## vacuum-separated ZrO2 (001) slab containing 6 cation planes and constructed from the non-centrosymmetric orthorhombic structure (space group Pca2_1), polarization along c, 1 Cl⁻ adsorbed on the positive surface and 1 H⁺ on the negative surface per 27 Å² cell
one-shot HSE06 on r2SCAN+rVV10 orbitals and geometries results
remark: not checked against measurements; rough, as the bare film leaves this phase
energy change from the bare film (per pair of charges put on the faces, taking up HCl, negative if favorable): -0.749 eV

## vacuum-separated Hf0.5Zr0.5O2 (011) slab containing 8 cation planes and constructed from the non-centrosymmetric orthorhombic structure (space group Pca2_1), (1×2) slab polarized along c, alternating planes of hafnium and zirconium, 1 O²⁻ per 75 Å² cell taken from the negative face and placed on the positive face
r2SCAN on r2SCAN+rVV10 geometries results
remark: not checked against measurements; the bare film is only metastable
energy change from the bare film (per pair of charges put on the faces, negative if favorable): -1.318 eV

## vacuum-separated HfO2 (011) slab containing 8 cation planes and constructed from the non-centrosymmetric orthorhombic structure (space group Pca2_1), polar c axis, -3% in-plane biaxial strain, 1 OH⁻ on the P+ face and 1 H⁺ on the P− face per 35 Å²
one-shot HSE06 on r2SCAN+rVV10 orbitals and geometries results
remark: not checked against measurements; the bare film is only metastable; it may have no barrier to the lower form; only metastable
energy change from the bare film (per pair of charges put on the faces, taking up H2O, negative if favorable): -4.231 eV